Computed values

TASK gives SiO$_2$ (silicon(IV) oxide) (P6$_3$22, No. 182) (-0.8% uniaxial deformation along [0001]) an electron effective mass of 0.59 m0. Experimentally, SiO2 (amorphous) has an electron mass of 0.5 m_e (film, tunnelling effective mass, thermally grown thin oxide, Fowler-Nordheim tunnelling).
DFT (LDA) gives ZrSnPtS6 (P3m1) (-0.5% biaxial strain in the (0001) plane) a calculated min. direct gap of 1.246 eV.
WC gives C1 N4 Si2 (Aea2, No. 41) (-4.5% biaxial strain in (010), no Poisson relaxation) a direction-averaged hole mass m$_h$ (harmonic mean) of 1.775 m0.
DFT-PBEsol gives TiRh2Al (Fm-3m) a mean density of states in a window of roughly ±0.2 eV centred on E$_F$ of 0.832 states/eV per atom, a Fermi velocity averaged over the Fermi surface of 2.603 10⁵ m/s, an elastic stiffness coefficient c$_{11}$ of 197.5 GPa, an elastic stiffness coefficient c$_{12}$ of 222.6 GPa and an elastic stiffness coefficient c$_{44}$ of 102.5 GPa.
BEEF-vdW gives Ag8 Ca1 Sr3 (C2, No. 5) (pressure: 0.5 GPa) a mean density of states in a window of roughly ±0.4 eV centred on E$_F$ of 0.394 states/eV per atom.
DFT-r2SCAN gives F6 Mg1 V1 (C2/m, No. 12) (+2% biaxial strain in (100), no Poisson relaxation) a net magnetic moment μ of 0.12 μB/atom.
PET-OMAD-S (machine-learned potential) gives Nb2Mo5 (C2/m) a bulk modulus K of 229 GPa.
HISS predicts that TaTiSi (P4/nmm) has a lowest Γ-point phonon frequency excluding acoustic modes (imaginary reported as negative) of 140.1 cm⁻¹.
PBEsol0 gives As3 K3 Mg1 O12 Zn2 (C2, No. 5) a calculated min. direct gap of 5.912 eV.
WC gives Cd2 P2 Sr1 (P$\bar{3}$m1, No. 164) (remark: doubtful: it includes the strain energy of another functional's geometry) a formation energy of -0.61 eV/atom.
DFT-r2SCAN gives Al2 Mg3 O8 Si1 (Cm, No. 8) a volume per atom of 9.9 Å3/atom.
MACE-MPA-0 (machine-learned potential) gives Mg2 Nb1 O3 (C2/m, No. 12) a Debye temperature derived from elastic moduli of 569.9 K.